Computed values

monoclinic Cd<sub>2</sub>ZnSSe<sub>2</sub> [Pm, no. 6], neutral zinc self-interstitial, relative to the pure elements, supercell of 48 atoms; BEEF-vdW (remark: doubtful: it includes the strain energy of another functional's geometry); formation enthalpy 2.19 eV
orthorhombic Ru-Pd-Ga-Al compound RuPdGaAl [Pmmm, no. 47], neutral ruthenium-on-aluminum antisite, relative to the pure elements, supercell of 32 atoms; PBEsol; formation enthalpy 3.23 eV
YNi2SiP [I4mm], neutral Si vacancy, 25-atom cell, from the pure elements; PBEsol; formation enthalpy 2.79 eV
monoclinic Ge<sub>8</sub>S<sub>3</sub>Se<sub>4</sub>Te [Cm, no. 8], neutral germanium monovacancy (site 2 of 8), relative to the pure elements, supercell of 48 atoms; HSE06 (remark: doubtful: it includes the strain energy of another functional's geometry); formation enthalpy -0.06 eV
ZrPd3 [I4/mmm], neutral Pd-on-Zr antisite, 32-atom cell, Zr-rich; LDA (remark: doubtful: it includes the strain energy of another functional's geometry); formation enthalpy 4.15 eV
trigonal Nb<sub>6</sub>InS<sub>8</sub> (niobium indium sulfide) [P3, no. 143], neutral indium-on-sulfur antisite (site 4 of 4), relative to the pure elements, supercell of 30 atoms; PBEsol; formation enthalpy 3.48 eV
trigonal HfPdSi (hafnium palladium silicide) [P31m, no. 157], neutral silicon monovacancy (next to 3 Hf and 6 Pd), relative to the pure elements, supercell of 27 atoms; r2SCAN; formation enthalpy 1.58 eV
tetragonal Zn-Ga-Al compound ZnGa<sub>8</sub>Al<sub>2</sub> [P4/mmm, no. 123], neutral gallium monovacancy (site 2 of 3), relative to the pure elements, supercell of 33 atoms; LDA (remark: doubtful: it includes the strain energy of another functional's geometry); formation enthalpy 0.33 eV
cubic Y-Mn-Co compound YMnCo<sub>4</sub> [F-43m, no. 216], neutral yttrium monovacancy, relative to the pure elements, supercell of 24 atoms; r2SCAN; formation enthalpy 3.00 eV
In9SnBi2 [P4/mmm], neutral In vacancy (site 4 of 4), 24-atom cell, from the pure elements; GAM (remark: doubtful: it includes the strain energy of another functional's geometry); formation enthalpy 0.60 eV
HfSiC2 [P-4m2], neutral Hf vacancy, 32-atom cell, from the pure elements; SOGGA11; formation enthalpy 3.95 eV
tetragonal Si<sub>7</sub>C [I-42m, no. 121], neutral silicon monovacancy (site 1 of 3), supercell of 32 atoms, under silicon-rich conditions; r2SCAN; formation enthalpy 3.62 eV
Zr6CoAs2 [P31m], neutral Zr interstitial, 27-atom cell, from the pure elements; r2SCAN+rVV10; formation enthalpy 5.24 eV
RbTlS5 [Cm], neutral Tl vacancy, 28-atom cell, from the pure elements; r2SCAN; formation enthalpy 1.56 eV
Cd3SSe2 [P63mc], neutral Cd interstitial, 48-atom cell, from the pure elements; PBEsol (remark: doubtful); formation enthalpy 1.71 eV
rhombohedral Sc<sub>3</sub>Hf<sub>5</sub>N<sub>8</sub> (scandium hafnium nitride) [R-3m, no. 166], neutral hafnium-on-scandium antisite, relative to the pure elements, supercell of 32 atoms; r2SCAN (remark: doubtful); formation enthalpy 0.92 eV
monoclinic Ga<sub>2</sub>AlN<sub>3</sub> (gallium aluminum nitride) [Pm, no. 6], neutral nitrogen monovacancy (site 4 of 6), relative to the pure elements, supercell of 48 atoms; PET-OMat-S (machine-learned potential); formation enthalpy 3.96 eV
triclinic SnGe<sub>11</sub>Si<sub>4</sub> [P1, no. 1], neutral germanium monovacancy (site 11 of 11), relative to the pure elements, supercell of 32 atoms; HSE06 (remark: doubtful: it includes the strain energy of another functional's geometry); formation enthalpy 3.34 eV
tetragonal Cd<sub>5</sub>S<sub>2</sub>Se<sub>3</sub> [I-4m2, no. 119], neutral cadmium monovacancy (next to 4 S), relative to the pure elements, supercell of 30 atoms; PBEsol; formation enthalpy 3.95 eV
monoclinic Hf<sub>4</sub>SnSe<sub>10</sub> (hafnium tin selenide) [C2/m, no. 12], neutral selenium monovacancy (site 3 of 5), relative to the pure elements, supercell of 30 atoms; rev-vdW-DF2 (remark: doubtful: it includes the strain energy of another functional's geometry); formation enthalpy 2.66 eV
triclinic ThTa<sub>2</sub>O<sub>7</sub> (thorium tantalum oxide) [P-1, no. 2], neutral thorium monovacancy, relative to the pure elements, supercell of 40 atoms; BEEF-vdW (remark: doubtful: it includes the strain energy of another functional's geometry); formation enthalpy 17.03 eV
trigonal CsFeGaF<sub>6</sub> (cesium iron gallium fluoride) [P312, no. 149], neutral oxygen interstitial, relative to the pure elements, supercell of 27 atoms; optPBE-vdW (remark: doubtful: it includes the strain energy of another functional's geometry); formation enthalpy -1.32 eV
tetragonal silver aluminum selenide [P-4m2, no. 115], neutral silver-on-selenium antisite, relative to the pure elements, supercell of 32 atoms; r2SCAN; formation enthalpy 3.65 eV
orthorhombic InAlPAs [I2<sub>1</sub>2<sub>1</sub>2<sub>1</sub>, no. 24], neutral phosphorus monovacancy, relative to the pure elements, supercell of 32 atoms; r2SCAN+D3(BJ)-ATM (remark: doubtful: it includes the strain energy of another functional's geometry); formation enthalpy 3.63 eV
Ba4Sr5Ir [I4/mmm], neutral Sr interstitial, 30-atom cell, from the pure elements; r2SCAN; formation enthalpy 1.51 eV
rhombohedral Y<sub>5</sub>Sc<sub>3</sub>As<sub>8</sub> (yttrium scandium arsenide) [R-3m, no. 166], neutral yttrium monovacancy (site 1 of 3), relative to the pure elements, supercell of 32 atoms; r2SCAN; formation enthalpy 6.83 eV
SrRu2SiP [I4mm], neutral O interstitial, 25-atom cell, from the pure elements; HSE06 (remark: doubtful: it includes the strain energy of another functional's geometry); formation enthalpy -3.58 eV
ZrTiSe3Te [P3m1], neutral Te vacancy, 54-atom cell, from the pure elements; PET-MAD-S 1.6 (machine-learned potential) (remark: doubtful: it includes the strain energy of another functional's geometry); formation enthalpy 1.20 eV
Ga3N2As [P3m1], neutral As vacancy (site 1 of 2), 36-atom cell, from the pure elements; GAM (remark: doubtful: it includes the strain energy of another functional's geometry); formation enthalpy -3.35 eV
Sn2Si4C3Ge3 [P1], neutral C vacancy (next to 3 Si), 24-atom cell, from the pure elements; r2SCAN; formation enthalpy -1.02 eV
monoclinic Ba<sub>4</sub>GeTeI<sub>2</sub> [P2/m, no. 10], neutral barium monovacancy (next to 2 Ge, 3 I and 1 Te), relative to the pure elements, supercell of 32 atoms; r2SCAN; formation enthalpy 2.92 eV
triclinic TiSn<sub>4</sub>S<sub>9</sub>Se [P1, no. 1], neutral sulfur monovacancy (site 6 of 9), relative to the pure elements, supercell of 30 atoms; PET-OMat-S+D3(BJ) (machine-learned potential); formation enthalpy 1.89 eV